Simulation summary

compound, space group, case, method, remark, result
ScPdGa, -, "slab cut parallel to the (001) plane, thickness ≈ 8 Å, Si substituted for the outermost Ga", GGA-PBEsol, -, WF 4.5 eV
BiAsSe, Pnma, "Sn substituting for As, 1 in 8", r2SCAN+SOC, -, DOS near E_F (about ±0.4 eV) 0.187 states/eV per atom
CrIr2Pd, R-3m, "(11-20) facet, 13.4 Å thick film", r²SCAN, -, DOS near E_F (about ±0.2 eV) 0.954 states/eV per atom
LaRh2Si2, I4/mmm, "(1 0 0) facet, 8.2 Å thick film", HSE, -, calculated band gap E_g 0.0 eV
In3Ga3As4Sb2, Pm, "point defect Ga_Sb (q = 0) (next to 1 Ga and 3 In), 24-atom host supercell", HSE, -, calculated occupied-unoccupied gap 0.000 eV
CdI2-type ZrTe2, -, "point defect Cu_Zr, 1 of 9 replaced", r2SCAN+rVV10, doubtful: it includes the strain energy of another functional's geometry, ΔE_sub 4.3 eV
ZnSi2O5, Cmcm, "(0 0 1) facet, 9.7 Å thick film", GGA-PBEsol, -, surface energy per unit area 0.9 J m-2
2H-NbS2, -, "point defect Y_Nb, 1 of 8 replaced", LDA, doubtful: it includes the strain energy of another functional's geometry, ΔE_sub 0.2 eV
InAu2SbBi2, -, "slab cut parallel to the (11-20) plane, thickness ≈ 9 Å, indices referred to the ordered cell, Al substituted for the outermost In", GGA-PBEsol, -, WF 4.2 eV
LaAuN, P4/nmm, "(100) surface, 5.5 Å film", PET-OMat-S (machine-learned potential), -, surface energy per unit area 1.2 J m-2
Ta2Nb3C2N3, P3m1, "neutral C interstitial, 40-atom cell, from the pure elements", r²SCAN, doubtful, energy of formation 0.8 eV
BaIn2O4, P21/m, -, DSH, -, median optical transition energy 11.18 eV